LiCN4H2O (P-1, No. 2) by rVV10 (remark: without LO-TO splitting) → highest zone-center phonon frequency 3111 cm⁻¹